Calculated properties

AlCr (Fd-3m), Fe substitutional on Cr, 1 in 16; r²SCAN (remark: doubtful: the k-mesh, or the interpolation on it, may be too coarse); net spin magnetic moment per cell: 0.154 μB
AlFe₂Mn (I4/mmm), Cd substitutional on Al, 1 in 8; GGA-PBEsol (remark: doubtful: the moment doesn't fit the electron count, so bands are partly filled on this k-mesh); net spin magnetic moment per cell: 0.702 μB; largest local spin magnetic moment μ_spin: 2.232 μB
BaSr2O (Fd-3m), K substituting for Sr, 1 in 16; MS-PBEl (remark: doubtful: the moment doesn't fit the electron count, so bands are partly filled on this k-mesh); net spin magnetic moment per cell: 7.75 μB; largest local spin magnetic moment μ_spin: 0.067 μB
InSc₅YN₇ (R3m), Mn substitutional on Sc (site 2 of 5), 1 in 15; r²SCAN; net spin magnetic moment per cell: 4 μB; largest local spin magnetic moment μ_spin: 3.589 μB
Rb2TeAt6 (I4/m), neutral Te-on-At antisite (5-fold site), 36-atom cell; LDA; net spin magnetic moment per cell: 1 μB; largest local spin magnetic moment μ_spin: 0.645 μB
SrBiO3 (R3), neutral Sr vacancy (site 2 of 2), 30-atom cell; optB88-vdW (remark: doubtful: the moment doesn't fit the electron count, so bands are partly filled on this k-mesh); net spin magnetic moment per cell: 0.863 μB; largest local spin magnetic moment μ_spin: 0.138 μB
BiAlCa₂O₆ (P2₁/c), Sn substitutional on Bi, 1 in 4; r²SCAN; net spin magnetic moment per cell: 1 μB; largest local spin magnetic moment μ_spin: 0.147 μB
orthorhombic perovskite potassium niobate, Zr substitutional on Nb, 1 in 8; WC (remark: doubtful); net spin magnetic moment per cell: 0.419 μB; largest local spin magnetic moment μ_spin: 0.033 μB
ordered Cs₁.₅Rb₀.₅CuAs (Pm), Ba substitutional on Rb, 1 in 4; GGA-PBEsol (remark: doubtful); net spin magnetic moment per cell: 0.499 μB; largest local spin magnetic moment μ_spin: 0.018 μB
minium (red lead), Cr substitutional on Pb (6-fold site), 1 in 12; r2SCAN+rVV10; net spin magnetic moment per cell: 2 μB; largest local spin magnetic moment μ_spin: 1.830 μB
Al₆GaYN₈ (P-42m), neutral N vacancy (next to 3 Al and 1 Ga), 32-atom cell; r²SCAN (remark: doubtful: the moment doesn't fit the electron count, so bands are partly filled on this k-mesh); net spin magnetic moment per cell: 0.852 μB; largest local spin magnetic moment μ_spin: 0.059 μB
FeVO₄ (iron vanadate) (I-4m2), F substitutional on O, 1 in 16; GGA-PBEsol (remark: doubtful); net spin magnetic moment per cell: 0.306 μB; largest local spin magnetic moment μ_spin: 3.451 μB
Ni₂Ca₂OF₁₁ (P1), far pair; r²SCAN; net spin magnetic moment per cell: 2 μB; largest local spin magnetic moment μ_spin: 0.856 μB; pair interaction energy E_int (negative values indicate attraction): -0.001 eV
AlRuBa₂O₆ (R-3m), neutral Ba vacancy (site 1 of 2), 40-atom cell; r²SCAN (remark: not the ground state; doubtful: two programs disagree under PBEsol); net spin magnetic moment per cell: 10 μB
ordered InP₀.₅As₀.₂₅Sb₀.₂₅ (P3m1), neutral In vacancy (next to 3 P and 1 Sb), 32-atom cell; r²SCAN (remark: doubtful: the moment doesn't fit the electron count, so bands are partly filled on this k-mesh); net spin magnetic moment per cell: 1.222 μB; largest local spin magnetic moment μ_spin: 0.246 μB
KNa2SbCl6 (R3), Cd substituting for Na (site 1 of 2), 1 in 8; GGA-PBEsol; net spin magnetic moment per cell: 1 μB; largest local spin magnetic moment μ_spin: 0.125 μB
LiB₆C (Amm2), Be substitutional on Li, 1 in 8; r2SCAN+D3(BJ)-ATM (remark: doubtful); net spin magnetic moment per cell: 0.111 μB; largest local spin magnetic moment μ_spin: 0.016 μB
Al₂BiLaO₆ (Imm2), Ti substitutional on Bi, 1 in 4; r²SCAN; net spin magnetic moment per cell: 1 μB; largest local spin magnetic moment μ_spin: 0.738 μB
SnSSe (P6₃mc), Ga substitutional on Sn, 1 in 8; MGGAC (remark: doubtful); net spin magnetic moment per cell: 0.959 μB; largest local spin magnetic moment μ_spin: 0.188 μB
Bi₂MnSr (C2), neutral Mn vacancy (site 1 of 2), 32-atom cell; r²SCAN (remark: doubtful: the moment doesn't fit the electron count, so bands are partly filled on this k-mesh); net spin magnetic moment per cell: 3.529 μB; largest local spin magnetic moment μ_spin: 4.067 μB
SnCdNa₂Cl₆ (R3), neutral Cd-on-Na antisite (site 2 of 2), 30-atom cell; r²SCAN; net spin magnetic moment per cell: 1 μB; largest local spin magnetic moment μ_spin: 0.418 μB
NbLaCa₂O₆ (Pc), Hf substitutional on Nb, 1 in 4; r²SCAN; net spin magnetic moment per cell: 1 μB; largest local spin magnetic moment μ_spin: 0.153 μB
graphite (C) (P63/mmc), Co substituting for C (site 1 of 2), 3.57% Co; r2SCAN+rVV10 (remark: doubtful: the moment doesn't fit the electron count, so bands are partly filled on this k-mesh); net spin magnetic moment per cell: 0.876 μB; largest local spin magnetic moment μ_spin: 0.234 μB
Al₆Ni₃Co₂Rh (Amm2), Pd substitutional on Co (site 2 of 2), 1 in 4; r2SCAN+rVV10 (remark: doubtful); net spin magnetic moment per cell: 3.8 μB